Sc2InN (P63/mmc), (10-10) surface, 11.2 Å film
functional: PBEsol
electronic DOS in a window of about ±0.2 eV centered on the Fermi energy: 0.632 states/eV per atom

AgZnGa (P3m1)
functional: OFR2
electronic DOS in a window of about ±0.2 eV centered on the Fermi energy: 0.315 states/eV per atom
average v_F: 10.20 10⁵ m/s

Rh4Ni (I4/m), (100) surface, 8.8 Å film
functional: r2SCAN
electronic DOS in a window of about ±0.2 eV centered on the Fermi energy: 1.652 states/eV per atom

(110)-oriented Ba2MgAu surface (P4/mmm), 8.5 Å thick film
functional: r2SCAN
electronic DOS in a window of about ±0.2 eV centered on the Fermi energy: 1.127 states/eV per atom

(110)-oriented Zr4PdAu surface (P4/mmm), 7.0 Å thick film
functional: HSE06
electronic DOS in a window of about ±0.2 eV centered on the Fermi energy: 0.983 states/eV per atom

(0001)-oriented TaRh3 surface (P63/mmc), 6.6 Å thick film
functional: r2SCAN
electronic DOS in a window of about ±0.2 eV centered on the Fermi energy: 1.053 states/eV per atom

(010)-oriented TiNiCu2 surface (P21/m), 7.5 Å thick film
functional: r2SCAN
electronic DOS in a window of about ±0.2 eV centered on the Fermi energy: 0.691 states/eV per atom

(101)-oriented HfMoN surface (P4/nmm), 8.8 Å thick film
functional: r2SCAN+rVV10+SOC
electronic DOS in a window of about ±0.2 eV centered on the Fermi energy: 0.589 states/eV per atom